DFT results

- single Cu adatom at a B-type step on Cu(111) with Sn in every other edge site: r2SCAN+rVV10 (remark: the adatom is metastable, as it's lower once it enters or rearranges the surface; the added element's arrangement is assumed) distance to the nearest Cu atom (at the step's foot) 2.38 Å, Bader charge (at the step's foot) 0.01 e, magnitude of its Hirshfeld spin moment (at the step's foot) 0.00 μB